Computed values

* beta-N$_4$Si$_3$, K incorporated on the Si sublattice (K$_{Si}$): DD-RSH-CAM distance from the K atom to its nearest neighbour, N (charge +1) 2.48 Å, displacement of the K atom from the lattice site (charge +1) 2.38 Å, distance from the K atom to its nearest neighbour, N (charge 0) 2.48 Å, displacement of the K atom from the lattice site (charge 0) 2.35 Å
* wurtzite InN in P6$_3$mc, K incorporated on the In sublattice (K$_{In}$): DFT-HSE06 (remark: this charge state isn't settled) distance from the K atom to its nearest neighbour, N (charge +3) 2.49 Å, displacement of the K atom from the lattice site (charge +3) 0.81 Å, distance from the K atom to its nearest neighbour, N (charge +1) 2.49 Å, displacement of the K atom from the lattice site (charge +1) 0.10 Å, distance from the K atom to its nearest neighbour, N (charge 0) 2.50 Å, displacement of the K atom from the lattice site (charge 0) 0.10 Å